| formula | symmetry | system | theory | result |
|---|---|---|---|---|
| Ba2N8Si5 | Pmn21 | H interstitial | r2SCAN, against HSE06's band edges | donor ionization energy ΔED from the conduction band edge 1.50 eV; acceptor energy level EA measured from the top of the valence band 2.62 eV; deepest defect level measured from the nearest band edge 1.50 eV |
| Σ5(310) grain boundary of molybdenum doped with two boron atoms | - | - | PBE | EGB -1.88 J/m^2; embrittling potency ΔE_emb -0.867 eV per solute; GB excess volume 0.477 Å |
| sodium lutetium sulfide(10-14) slab | R-3m | - | r2SCAN | VBM depth below vacuum 5.42 eV |
| AuFO | R-3 | - | r2SCAN+D4 | atomic volume 14.8 Å³ per atom |
| Ba2IO3Sc | P4/nmm | - | HSE06+D3 | total magnetic moment per atom 0.00 Bohr magnetons per atom |
| Al5DyNiPt3 | P3m1 | - | a learned potential | relative energy of the lowest competing CSP structure (this crystal = 0, both MLIP-relaxed) -61 meV/atom |
| AsTeTi(011) slab | Immm | - | r2SCAN+rVV10 | surface energy per unit area 0.58 J/m^2 |
| orthorhombic germanium monosulfide | Pnma | - | r2SCAN+D4 | total magnetic moment per atom 0.00 Bohr magnetons per atom |